Simulation summary

We ran PBE0-D3(BJ)//ωB97X-D3(BJ) on the NF + Cl⁻ channel of DEA to gaseous NFCl (remark: not checked against measurements) and found that its thermochemical threshold energy at 0 K is -1.44 eV. We ran B2GP-PLYP-D3(BJ)//ωB97X-D3(BJ) on the gas-phase dissociative ionization e⁻ + AsH2(NHMe) → AsH(NHMe) + H⁺ + 2 e⁻ (remark: not checked against measurements) and found that its thermochemical threshold energy at 0 K is 16.38 eV. When the gas-phase dissociative electron attachment e⁻ + InMe(vinyl) → InMe⁻ + C2H3 is calculated with B2GP-PLYP-D3(BJ)//ωB97X-D3(BJ) (remark: not checked against measurements), the thermochemical threshold energy at 0 K is 1.31 eV. When the gas-phase dissociative ionization e⁻ + SiMe(OMe)3 → SiMe(OMe)2 + OCH3⁺ (rearranged) + 2 e⁻ is calculated with ωB97M-V//ωB97X-D3(BJ) (remark: not checked against measurements), the thermochemical threshold energy at 0 K is 12.45 eV. We ran r2SCAN-D4//ωB97X-D3(BJ) on the gas-phase dissociative ionization e⁻ + Zn(dmae) → Zn + dmae⁺ (rearranged) + 2 e⁻ (dmae: 2-dimethylaminoethoxo) (remark: not checked against measurements) and found that its thermochemical threshold energy at 0 K is 6.82 eV. We ran PBE0-D3(BJ)//ωB97X-D3(BJ) on the gas-phase ion-pair formation e⁻ + Ni(OH)(acac) → Ni(OH)⁺ + acac⁻ + e⁻ (acac: acetylacetonato) (remark: not checked against measurements) and found that its thermochemical threshold energy at 0 K is 9.81 eV. We ran B2GP-PLYP-D3(BJ)//ωB97X-D3(BJ) on the gas-phase reaction e + SbS → S⁺ + Sb + 2e (remark: not checked against measurements) and found that its thermochemical threshold energy at 0 K is 13.85 eV. We ran ωB97M-V//ωB97X-D3(BJ) on the gas-phase dissociative electron attachment e⁻ + Si2Cl6 → Si(SiCl3)Cl2⁻ + Cl (remark: not checked against measurements) and found that its thermochemical threshold energy at 0 K is 1.42 eV. We ran CCSD(T)//ωB97X-D3(BJ) on the gas-phase dissociative ionization e⁻ + Te(iPr)Cl → TeCl + iPr⁺ + 2 e⁻ (remark: not checked against measurements) and found that its thermochemical threshold energy at 0 K is 9.55 eV. We ran r2SCAN-D4//ωB97X-D3(BJ) on the gas-phase ion-pair formation e⁻ + BH2I → BHI⁺ + H⁻ + e⁻ (remark: not checked against measurements) and found that its thermochemical threshold energy at 0 K is 10.99 eV. We ran B2GP-PLYP-D3(BJ)//ωB97X-D3(BJ) on the gas-phase dissociative ionization e⁻ + RuCpCl(CO)2 → RuCpCl(CO)⁺ + CO + 2 e⁻ (remark: not checked against measurements) and found that its thermochemical threshold energy at 0 K is 9.67 eV. We ran PBE0-D3(BJ)//ωB97X-D3(BJ) on the gas-phase ion-pair formation e⁻ + SiF3(OEt) → SiF2(OEt)⁺ + F⁻ + e⁻ (remark: not checked against measurements) and found that its thermochemical threshold energy at 0 K is 11.35 eV. When the gas-phase reaction e + Rh(SiH3)(CO)4 → CO⁺ + Rh(SiH3)(CO)3 + 2e is calculated with ωB97M-V//ωB97X-D3(BJ) (remark: not checked against measurements), the thermochemical threshold energy at 0 K is 14.88 eV. When the gas-phase ion-pair formation e⁻ + SnH2(NMe3) → SnH(NMe3)⁺ + H⁻ + e⁻ is calculated with CCSD(T)//ωB97X-D3(BJ) (remark: not checked against measurements), the thermochemical threshold energy at 0 K is 7.89 eV. When the SiCl2I⁺ + F + 2e⁻ channel in electron ionization of gaseous SiFCl2I is calculated with ωB97M-V//ωB97X-D3(BJ) (remark: not checked against measurements), the thermochemical threshold energy at 0 K is 14.01 eV. We ran PBE0-D3(BJ)//ωB97X-D3(BJ) on the gas-phase dissociative electron attachment e⁻ + MoO2Et → Mo(O)Et + O⁻ (remark: not checked against measurements) and found that its thermochemical threshold energy at 0 K is 5.23 eV. We ran B2GP-PLYP-D3(BJ)//ωB97X-D3(BJ) on the gas-phase dissociative ionization e⁻ + FeBr(CO) → Fe(CO)⁺ + Br + 2 e⁻ (remark: not checked against measurements) and found that its thermochemical threshold energy at 0 K is 10.98 eV. When the formation of the AlF⁺/H⁻ ion pair in electron collisions with free AlHF molecules is calculated with B2GP-PLYP-D3(BJ)//ωB97X-D3(BJ) (remark: not checked against measurements), the thermochemical threshold energy at 0 K is 10.43 eV. We ran B2GP-PLYP-D3(BJ)//ωB97X-D3(BJ) on the formation of the ZrH2Cl⁺/Cl⁻ ion pair in electron collisions with free ZrH2Cl2 molecules (remark: not checked against measurements) and found that its thermochemical threshold energy at 0 K is 9.22 eV. We ran PBE0-D3(BJ)//ωB97X-D3(BJ) on the gas-phase dissociative ionization e⁻ + Nb(vinyl)Cl4 → Nb(vinyl)Cl3 + Cl⁺ + 2 e⁻ (remark: not checked against measurements) and found that its thermochemical threshold energy at 0 K is 16.08 eV. When the gas-phase dissociative electron attachment e⁻ + ScMe → Sc + CH3⁻ is calculated with PBE0-D3(BJ)//ωB97X-D3(BJ) (remark: not checked against measurements), the thermochemical threshold energy at 0 K is 2.42 eV. When the TiCl3(OH2) + Cl⁻ channel of DEA to gaseous TiCl4(OH2) is calculated with r2SCAN-D4//ωB97X-D3(BJ) (remark: not checked against measurements), the thermochemical threshold energy at 0 K is 0.09 eV. When the gas-phase dissociative ionization e⁻ + In(NEtMe)3 → In(NEtMe)2⁺ + NEtMe + 2 e⁻ is calculated with r2SCAN-D4//ωB97X-D3(BJ) (remark: not checked against measurements), the thermochemical threshold energy at 0 K is 8.07 eV. When the gas-phase dissociative ionization e⁻ + SiH2(OiPr) → SiH(OiPr) + H⁺ + 2 e⁻ is calculated with ωB97M-V//ωB97X-D3(BJ) (remark: not checked against measurements), the thermochemical threshold energy at 0 K is 15.61 eV. We ran ωB97M-V//ωB97X-D3(BJ) on the reaction HfCl(OH)2(g) + e⁻ → HfCl(OH)⁺(g) + OH⁻(g) + e⁻ (remark: not checked against measurements) and found that its thermochemical threshold energy at 0 K is 10.91 eV. When the dissociative (e,2e) reaction of gas-phase CoO(OH) leading to neutral Co(OH) and the O⁺ ion is calculated with PBE0-D3(BJ)//ωB97X-D3(BJ) (remark: not checked against measurements), the thermochemical threshold energy at 0 K is 18.20 eV. We ran r2SCAN-D4//ωB97X-D3(BJ) on the gas-phase dissociative electron attachment e⁻ + Nb(OH) → Nb + OH⁻ (remark: not checked against measurements) and found that its thermochemical threshold energy at 0 K is 3.03 eV. We ran ωB97M-V//ωB97X-D3(BJ) on the gas-phase dissociative electron attachment e⁻ + MoCl5(SMe2) → MoCl4(SMe2)⁻ + Cl (remark: not checked against measurements; far from the other functionals) and found that its thermochemical threshold energy at 0 K is -1.33 eV. We ran CCSD(T)//ωB97X-D3(BJ) on the gas-phase dissociative ionization e⁻ + Si(SiMe3)F2 → Si(SiMe3)F⁺ + F + 2 e⁻ (remark: not checked against measurements) and found that its thermochemical threshold energy at 0 K is 12.95 eV. When the gas-phase dissociative electron attachment e⁻ + CoI(CO)3 → CoI(CO)2⁻ + CO is calculated with PBE0-D3(BJ)//ωB97X-D3(BJ) (remark: not checked against measurements; a ground state's spin is unsure), the thermochemical threshold energy at 0 K is -0.82 eV. We ran r2SCAN-D4//ωB97X-D3(BJ) on the dissociative (e,2e) reaction of gas-phase IrOBr leading to neutral IrBr and the O⁺ ion (remark: not checked against measurements) and found that its thermochemical threshold energy at 0 K is 19.16 eV. We ran r2SCAN-D4//ωB97X-D3(BJ) on the gas-phase dissociative electron attachment e⁻ + Re(OH)4 → Re(OH)3⁻ + OH (remark: not checked against measurements) and found that its thermochemical threshold energy at 0 K is 2.99 eV.